| Compound | Symmetry | Functional | Volume [Å³ per atom] |
|---|---|---|---|
| Co4GaGe3 | R3 | r²SCAN | 12.2 |
| epsilon1-Cu3Ge | Pmmn | revTPSS | 12.1 |